Formula & Space group & Method & Softest optical mode frequency at q = 0 (negative if unstable) [1/cm] \\
\hline
PtPdAuIn & Pmm2 & PET-MAD-S 1.6 (machine-learned potential) & 74.83 \\